DFT results

| crystal | symmetry | system | theory | remark | a_iso(²⁷Al) [MHz] | b(²⁷Al) = (A∥ − A_iso)/2 [MHz] |
|---|---|---|---|---|---|---|
| alpha-Al2O3 | R-3c | Ga on Al's site next to N on O's site, charge 0, spin 1/2, about C1 symmetry, nucleus: Al with 5 O at 1.84 to 2.02 Å and 1 N at 2.03 Å, 2.03 Å from the atom with the most spin | r²SCAN on HSE06 geometries | the isotropic part lacks core polarization | 1.49 | 3.33 |